Computed values

1. AlAu6Y (space group C2/m, #12), neutral vacancy on the Y sublattice, 32-atom cell, from the pure elements: DFT-HSE06 (remark: doubtful: it includes the strain energy of another functional's geometry) defect formation energy 3.07 eV
2. NpLi3O4 (space group Fmmm, #69), Mg substitutional on Li (site 1 of 3), 1 in 12: DFT-PBEsol total magnetization of the cell 9 Bohr magnetons, max. atomic spin moment m_s 1.915 Bohr magnetons
3. Zn2PdNb (110) (space group P4/mmm, #123), 8.1 Å film: DFT-r2SCAN surface energy γ 1.72 J m-2
4. TaTi8 (space group I4/mmm, #139): EAM (force field) cell volume per atom 17.9 Å³ per atom
5. Au4MnY (110) (space group P4/mmm, #123), 7.5 Å film: DFT-PBEsol electronic density of states near the Fermi level (within about 0.2 eV) 0.509 states/eV per atom, max. atomic spin moment m_s 4.112 Bohr magnetons
6. GaInBP3 (010) (space group Cm, #8), 7.3 Å film: DFT-HSE06 theoretical smallest direct gap 1.357 eV
7. half-Heusler BiPtYb, Al substitutional on Pt, 1 in 16: DFT-r2SCAN (remark: doubtful) electronic density of states near the Fermi level (within about 0.4 eV) 5.376 states/eV per atom
8. BiInS2, thin film exposing the (100) face, about 12 Å thick (on the ordered crystal's own axes): OFR2 theoretical bandgap energy 0.00 eV
9. CoRh (100) (space group I41/amd, #141), 7.2 Å film: DFT-PBEsol (remark: doubtful) magnetic moment per atom 1.13 μB/atom
10. Al9Cu4Ni2 (space group P-3m1, #164), neutral native Ni interstitial, 45-atom cell: OFR2 electronic density of states near the Fermi level (within about 0.4 eV) 0.233 states/eV per atom
11. Ta2VO6 (space group P42/mnm), Na substituting for V, 1 in 4: DFT-HSE06 (remark: not the ground state) theoretical width of the largest electronic gap close to E_F 1.106 eV, theoretical E_LUMO − E_HOMO 0.000 eV, total magnetization of the cell 8 Bohr magnetons, max. atomic spin moment m_s 2.532 Bohr magnetons
12. Al2InAs2Sb (100) (space group I-4m2, #119), 8.5 Å film: DFT-HSE06 mean nearest-neighbour (NN) spacing 2.524 Å, film thickness measured between the outermost atomic centers 6.899 Å, shortest interatomic contact 2.428 Å
13. AlPd3 (space group Pm-3m, #221): DFT-PBEsol cell volume per atom 14.3 Å³ per atom
14. Pt2AgGa2 (space group P4/mbm), (100) surface, 7.4 Å film: DFT-r2SCAN electronic density of states near the Fermi level (within about 0.2 eV) 0.306 states/eV per atom
15. ZnHg2Cd2Se5 (space group Cm, #8): DFT-r2SCAN ΔE_f -0.56 eV per atom
16. PtCs4O4 (100) (space group I4/m, #87), 8.5 Å film: DFT-r2SCAN surface energy γ 0.37 J m-2
17. Sb2Te5 (space group C2/m, #12), free-standing 2D crystal, 1 layer: HISS+SOC theoretical bandgap energy 1.39 eV
18. Al6GaIn3As6Sb4 (space group C2, #5): DFT-r2SCAN cell volume per atom 27.1 Å³ per atom
19. MnV5Si2 (space group P-4m2, #115), neutral vacancy on the vanadium sublattice (site 2 of 2), 32-atom cell, from the pure elements: r2SCAN-L (remark: doubtful: it includes the strain energy of another functional's geometry) defect formation energy 2.66 eV
20. Au6La2Ca (space group P6/mmm, #191): DFT-r2SCAN ΔE_f -0.83 eV per atom
21. Al2Ga3Y (10-10) (space group P-3m1, #164), 11.7 Å film: DFT-HSE06 theoretical bandgap energy 0.00 eV
22. Ti6N2O (space group P-31m, #162): r2SCAN+D3(BJ)-ATM electronic density of states near the Fermi level (within about 0.2 eV) 0.738 states/eV per atom
23. NiPdCo (100) (space group C2/m, #12), 10.6 Å film: DFT-PBEsol magnetic moment per atom 0.98 μB/atom
24. TlK (10-10) (space group P63/mmc, #194), 13.9 Å film: PET-OMat-S (machine-learned potential) surface energy γ 0.24 J m-2